Computed values

formula  symmetry  system  method  remark  vacuum work function [eV]  measured
Zr4FeAg  P4/mcc  (110) surface, 9.2 Å film  r²SCAN  -  3.18  -
tetragonal RuNb7(1 0 0) surface  I4/mmm  d_slab = 4.6 Å  r²SCAN  -  4.40  -
tetragonal Cu3AgPd2(1 0 1) surface  P4/mmm  d_slab = 11.4 Å  GGA-PBEsol  -  4.70  -
Ti4TaRu  C2/m  (010) surface, 4.5 Å film  optB88-vdW  -  3.86  -
trigonal Ni2RhTe6(11-20) surface  P-31m  d_slab = 10.1 Å  r2SCAN+rVV10  -  4.91  -
tetragonal Ga2Ni2Sr(1 0 0) surface  P4/nmm  d_slab = 6.3 Å  OFR2  -  3.48  -
tetragonal In2Ir(1 0 0) surface  I4/mcm  d_slab = 12.8 Å  HSE  -  4.01  -
tetragonal GaInZrSc(1 1 0) surface  P4mm  d_slab = 8.7 Å  HSE  -  3.79  -
rhombohedral Al5CuCo(11-20) surface  R3m  d_slab = 4.2 Å  optPBE-vdW  -  4.43  -
orthorhombic Zn3Ir2Ca3(0 0 1) surface  Cmcm  d_slab = 7.4 Å  LDA  -  3.53  -
Zr2WTiTe8  C2/m  sheet, 2 layers  r2SCAN+rVV10  -  4.90  -
Si2Te  -  neutral Si-on-Te antisite in a sheet, 24-atom cell  r2SCAN+SOC  doubtful  4.19  -
CaScHf2N4  Imma  (110) surface, 6.9 Å film  r²SCAN  -  1.99  -
tetragonal Sc4CNO2(1 0 0) surface  I4/mmm  d_slab = 9.0 Å  HISS  -  1.93  -
tetragonal Cu2PtCo(1 0 0) surface  I-4m2  d_slab = 7.4 Å  SCAN+rVV10  -  4.90  -
monoclinic Zr2Sc6O(1 0 0) surface  C2/m  d_slab = 5.8 Å  LDA  -  3.55  -
tetragonal ZrHfCN(1 0 0) surface  I-4m2  d_slab = 6.9 Å  r²SCAN  -  2.78  -
rhombohedral Ti2CSb(11-20) surface  R-3m  d_slab = 6.4 Å  HSE  -  3.85  -
tetragonal In4Pd5Hf(1 1 0) surface  P4/mmm  d_slab = 4.7 Å  r2SCAN+SOC  -  4.35  -
tetragonal Cu4MgP2(0 0 1) surface  P42/mnm  d_slab = 9.3 Å  HSE  -  5.06  -
monoclinic BiRuAs(0 1 0) surface  P21/c  d_slab = 9.7 Å  vdW-DF2  -  4.71  -
tetragonal AgNiPt2(1 1 0) surface  P4/mmm  d_slab = 5.8 Å  optPBE-vdW  -  5.31  -
Ir  R-3m  (10-11) surface, 11.7 Å film  LDA  -  5.80  Ir (phase not stated): work function 5.4 eV (zero-temperature intercept of linear fit in T)
Mn2Rh3Si  Cmmm  (010) surface, 6.3 Å film  r2SCAN+SOC  -  4.62  -